Computed values

ThOTe (No. 129)
functional: r2SCAN
density: 8.52 g/cm³
energy above competing phases: -92 meV/atom
cohesive energy: 6.58 eV/atom
expt.: density 9.72 g/cm³ (PbFCl type, X-ray density, X-ray diffraction)

Al7InAg8Te16 (No. 82)
functional: HSEsol
magnetic moment: 0.00 μB/atom

Ta2CaO6 (No. 200)
functional: r2SCAN+rVV10
formation energy: -3.24 eV/atom

MoAlO3 (No. 11)
functional: r2SCAN+U
largest atomic moment: 1.72 μB
magnetisation: 0.00 T
lead of parallel spins over the best other order: -78 meV per magnetic atom

Bi4Te2S (No. 166)
functional: r2SCAN+D4
shear modulus: 18 GPa
Young's modulus: 45 GPa

distorted-rutile NbO2 (No. 88)
functional: HSE06
computed band gap: 1.46 eV
expt.: band gap 0.88 eV

Cd2Ge2As3P (No. 5)
functional: DD-RSH-CAM with spin-orbit coupling
computed excess of the least direct gap over the band gap by DD-RSH-CAM: 0.00 eV

CsCl-type AuGd
functional: r2SCAN
bulk modulus: 89 GPa

CuLaO3 (No. 62)
functional: r2SCAN+U
computed band gap: 0.59 eV

Pr3P2Se (No. 164)
functional: r2SCAN
density: 5.81 g/cm³
energy above competing phases: -6 meV/atom
states at Fermi level: 0.22 per eV per atom

CoNiAs2 (P-3m1)
functional: r2SCAN
formation energy: -0.22 eV/atom

Mn2PrGeSi (No. 107)
functional: r2SCAN
remark: 4f levels left out
computed band gap: 0.00 eV

CaCoTi(PO4)3 (R3c)
functional: r2SCAN
volume: 12.7 Å³/atom

perovskite LuLaO3
functional: an optimally tuned hybrid (PBE-based)
tuned share of exact exchange at short range: 25.5 %
spread of the Wannier function that it's tuned on: 1.47 Å²

SnCdCuAgSe4 (No. 82)
functional: HSE06+D3
formation energy: -0.40 eV/atom

ZnMnSiO4 (R-3)
functional: r2SCAN+U
magnetic moment: 0.00 μB/atom